Task: estimate the r2SCAN+rVV10 result for a surface Ru atom (bonded to H and 9 Ru, and to C of the adsorbate; level with the adsorbate-free surface's top heavy atom; one of 2 alike) beside the adsorbed product of the step ZnEt2 → ZnEt* + Et* on clean Ru(0001) surface (coverage 0.99 per nm²) (remark: the product may have lower forms).
Answer: d_Ru-H 1.95 Å, shortest Ru–Ru bond length 2.59 Å, Ru-Ru bond length (max) 2.75 Å and d(Ru–C_ads) 2.36 Å